Computed values

Crystal, Functional, Remark, Hopping barrier along the easiest diffusion direction [eV], "Activation energy for surface diffusion by hopping, second-lowest-barrier direction [eV]", Exchange diffusion barrier with a surface atom [eV]
a single W adatom on Cu(110) under 1.5% of biaxial compression, GGA-PBEsol, "not checked against measurements; the adatom is metastable, as it's lower once it enters or rearranges the surface; the adatom is partly embedded, or the surface buckles under it", 0.219, 2.369, 0.008